Experiment gives WO3 (P21/c) a bulk modulus of 27 GPa. We ran vdW-DF3-opt1 on tungstia [#129] and found that its B0 is 183 GPa. When Ir2PdSi2 [#127] is calculated with HSE06, the mean density of states in a window of roughly ±0.2 eV centred on EF is 0.252 states/eV per atom. When K4Ag2Au2SeS3 [Imm2] is calculated with MACE-MPA-0 (machine-learned potential), the ΔEf is -0.66 eV per atom. When a two-dimensional (2D) nanosheet of WMo2S6 [#8] (1-layer slab) is calculated with r²SCAN+D3(BJ), the computed band-gap energy is 1.71 eV.